{"formula": "CuAu-ordered Ga₀.₅Al₀.₅As", "sg": "P-4m2, tetragonal", "case": "under biaxial strain of +2.4% in the (110) plane", "xc": "RPBE", "volume [Å³ per atom]": 25.3}
{"formula": "6H-carborundum", "case": "+0.8% [0001] uniaxial strain", "xc": "GFN1-xTB (tight binding)", "energy relative to the unstrained cell [meV/atom]": 0.942, "uniaxial stress, positive in tension [GPa]": 3.332}
{"formula": "fcc palladium", "case": "2 GPa", "xc": "DFT-PBE", "density of states within about 0.2 eV of the Fermi level [states/eV per atom]": 2.077, "mean Fermi velocity [10⁵ m/s]": 2.975}
{"formula": "LaMgBN", "sg": "P4/nmm, tetragonal", "xc": "DFT-PBE", "energy of formation [eV per atom]": -0.67}